Simulation summary

DFT (r2SCAN) predicts that the (100) surface of Ba4ScNb3O12 in Im-3m has a work function of 1.62 eV.
BSE on r2SCAN gives B1 H3 N3 Nd1 in P63/m, No. 176 a linear dichroism of the N K edge of 1.88 Mb and a depth of the N K edge's first peak under the conduction band by the Bethe-Salpeter equation of 0.2 eV.
r2SCAN+rVV10, harmonic predicts that pyrite-type MgTe2 (element: Te) has a lowest optical phonon at Γ (negative if imaginary) by r2SCAN of 61 cm⁻¹, a highest phonon at Γ without the LO shift by r2SCAN of 223 cm⁻¹, a lowest phonon among the waves that double the cell (negative if imaginary) by r2SCAN of 45 cm⁻¹, a most imaginary phonon (negative, or 0 if there is none) by r2SCAN of 0 cm⁻¹, a top of the phonon spectrum by r2SCAN of 255 cm⁻¹ and a mean phonon frequency by r2SCAN of 134 cm⁻¹.
DFT (r2SCAN) predicts that the (11-20) surface of Hf3Se4 in P63/m has a work function of 3.94 eV.
DFT (r2SCAN) gives the (110) surface of Sr2RhCd in Fm-3m a work function of 2.35 eV.
r2SCAN+rVV10 predicts that K2 Na1 S3 Sb1 Se1 in Pnma, No. 62 has a density of 2.86 g/cm³, an energy above competing phases of 42 meV/atom and a cohesive energy of 3.20 eV/atom.
r2SCAN+U gives Fe1 Na1 O4 P1 in Pna21, No. 33 a lowest optical vibration of 61 cm⁻¹.
DFT (r2SCAN) predicts that Hf3ZrC4 in Cmmm has a bulk modulus of 242 GPa.
DFT (r2SCAN) gives Cu2SiTe3 in Cmc21 (temperature: 300) a lattice thermal conductivity in its best direction at 300 K by the Boltzmann equation in r2SCAN of 6.99 W/(m K), a mean lattice thermal conductivity with one isotope of each element at 300 K by the Boltzmann equation in r2SCAN of 6.90 W/(m K), a share of the heat-carrying phonons' scattering that is by four-phonon collisions at 300 K by the Boltzmann equation in r2SCAN of 14.4 %, a free path beyond which half of the heat is carried at 300 K by the Boltzmann equation in r2SCAN of 117.7 nm, a lattice thermal conductivity along a at 300 K by the Boltzmann equation in r2SCAN of 6.85 W/(m K) and a lattice thermal conductivity along b at 300 K by the Boltzmann equation in r2SCAN of 6.43 W/(m K).
DFT (PBEsol) gives W6O15N in Pm a formation energy of -2.06 eV/atom.
DFT (r2SCAN) gives the Ge1 Mg2 Ni1 Si1 Zn1 (001) surface in Pmm2, No. 25 (no spin) a surface energy of 0.87 J/m2.
r2SCAN+U gives BeMnO2 in I-42d a theoretical band gap of 2.82 eV.